First-principles data

Crystal	Symmetry	Case	Functional	Remark	Result	lab value
trigonal Co2Al3	P-3m1	(01-11) facet	r²SCAN	-	work function 4.4 eV	-
monoclinic MnGeF8	C2/c	-	r2SCAN+U	-	capacity on filling it with Li 94 mAh/g; mean voltage of filling it with Li 5.68 V	-
trigonal TlAg3Se2	P-3m1	-	PBE	-	computed band gap 1.3 eV	-
cubic SrHfF6	Fm-3m	-	DD-r2SCANH with spin-orbit coupling	-	excess of the least direct gap over the band gap by DD-r2SCANH 0.00 eV	-
cubic Ba2ZnReO6	Fm-3m	-	HSE06	-	computed band gap 1.4 eV	-
hexagonal Ti4SnC2S	P-6m2	-	r²SCAN	-	computed band gap 0.0 eV	-
cubic Ba2BiAt	Fd-3m	-	r2SCAN+rVV10	-	net magnetic moment 0.0 μB per atom	-
tetragonal Li2MnAgP2	P-4m2	-	r²SCAN	-	net magnetic moment 0.7 μB per atom	-
tetragonal Ni2HfO4	I41/a	-	r²SCAN	-	bulk modulus 247 GPa	-
hexagonal Bi2ThO3F4	P63/mmc	-	r²SCAN	-	formation energy -2.9 eV per atom	-
Y2ZnPbBi	P63/mmc	pair: Bi Pb	PET-MAD scaled to r2SCAN, in a cluster expansion on structures that the potential relaxed and DFT didn't	-	share of antisites at 1000 K by a learned potential's cluster expansion, scaled to DFT 0.6 %; ordering energy by a learned potential's cluster expansion, scaled to DFT 98 meV per atom	-
AgBi2O2I3	P21/m	-	r2SCAN+rVV10	-	volume 27 Å³ per atom	-
Cs2LiScI6	R-3m	-	DD-r2SCANH with spin-orbit coupling	-	computed band gap 4.1 eV	-
monoclinic Cr3MoO8	P21/c	-	r2SCAN+U	the magnetic order is undecided	net magnetic moment 0.7 μB per atom	-
rhombohedral neodymium orthoborate	R-3c	-	r²SCAN	-	formation energy -3.2 eV per atom	-
orthorhombic vanadium oxydibromide	Ama2	-	r2SCAN+U	-	spin polarisation of a current along its best direction 0.0 %; largest altermagnetic splitting 0.00 eV; mean altermagnetic splitting 0.000 eV; lead of the best altermagnetic order over the best other -0.2 meV per magnetic atom	-
cubic Rb2CuGaBr6	Fm-3m	-	HSEsol	-	net magnetic moment 0.0 μB per atom	-
27R-silicon carbide	R3m	-	PBE	-	computed least direct gap 3.18 eV	SiC (3C, F-43m): smallest direct gap 6.0 eV (298 K)
orthorhombic Cs3AuPb4	Pmmn	-	r²SCAN	-	density 6.46 g/cm³; energy above competing phases -34 meV/atom; cohesive energy 2.49 eV/atom	-
hexagonal Ba12Cl5F19	P-62m	-	DD-r2SCANH with spin-orbit coupling	-	computed band gap 9.5 eV	-
ZrIrSi	Pnma	-	PBE	-	net magnetic moment 0.0 μB per atom	-
triclinic FeCrVO7	P-1	-	r2SCAN+U	-	density 3.27 g/cm³; energy above competing phases -8 meV/atom	-
orthorhombic KYSiSe4	P212121	-	r2SCAN+rVV10	-	formation energy -1.4 eV per atom	-
monoclinic Pb3(CO3)2F2	C2	-	r2SCAN+rVV10	-	energy above competing phases 9 meV/atom	-
monoclinic NaMnF5	C2/c	-	r²SCAN	-	formation energy -2.8 eV per atom	-
CaFeO2	P-421m	-	r2SCAN+U	-	bulk modulus 113 GPa	-
tetragonal Ba2Mn3P2O2	I4/mmm	-	r2SCAN+rVV10	-	largest atomic moment 3.84 μB; magnetisation 0.00 T; size of the spin polarisation at Fermi level 0.0 %; lead of parallel spins over the best other order -342 meV per magnetic atom	-
orthorhombic B4CO4	Cmc21	-	r²SCAN	-	bulk modulus 261 GPa	-
Na3Cu2SiP3	Pmmn	-	r2SCAN+rVV10	-	net magnetic moment 0.0 μB per atom	-
trigonal Li8Co3RuO12	P3m1	-	r2SCAN+U	-	density 4.43 g/cm³; states at Fermi level 0.191 per eV per atom	-
triclinic H4P2O7	P1	non-spin-polarized	r2SCAN+rVV10	-	volume 12 Å³ per atom	-
cubic Cs2HgRhF6	Fm-3m	-	r²SCAN	-	net magnetic moment 0.0 μB per atom	-